Calculated properties

- AlGa₂P₂Sb in Cm: TASK mean electron effective mass 0.26 electron masses
- HfZrSi₂As₂ in P4mm, constrained to the HfZrGe₂As₂ lattice: r²SCAN resistivity from phonons at 300 K (in the basal plane) 18.36 μΩ cm, resistivity from phonons at 300 K (along c) 90.63 μΩ cm, electron-phonon coupling constant λ 0.525, electrons' mean free path at 300 K 6.835 nm
- P-Ti₃AlC, uniaxial strain ε = +2.25% along [110]: r²SCAN (remark: without LO-TO splitting) highest zone-center phonon frequency 700 cm⁻¹
- TiNbC in R-3m: SevenNet-0 (machine-learned potential) (remark: without LO-TO splitting) highest zone-center phonon frequency 583 cm⁻¹
- Sr₂AuAl₇ in P4̄m2: SCAN density of states within about 0.2 eV of the Fermi level 0.228 states/eV per atom
- LaPtI in P-3m1: HSE06+D3 lowest optical phonon at the zone centre (negative if imaginary) 43.08 cm⁻¹
- Sc₂AuGa₃ in P3m1: HSE computed band gap 0.00 eV
- Ag5Cu3 in P4/mmm: PET-OMat-S (machine-learned potential) bulk modulus 100 GPa
- Ca4La4IrRu in I4/mmm: optB88-vdW formation energy -0.22 eV per atom
- CrCu₃TeSe₃ in R3m: HISS density of states within about 0.4 eV of the Fermi level 0.318 states/eV per atom, spin polarisation near the Fermi level 63.96 %, largest spin moment on one atom 2.911 μB, energy of mixing from CrCu3Se4 and CrCu3Te4 in the P-43m structure 0.934 meV/atom
- delafossite silver aluminate in R3̄m, (0001) biaxial strain, ε∥ = +1%, ε⊥ = 0: r²SCAN energy relative to the unstrained cell 2.505 meV/atom, mean in-plane stress, positive in tension 3.919 GPa
- Mg3Sc2Rh in P4/mmm: LAK volume 21.2 Å³ per atom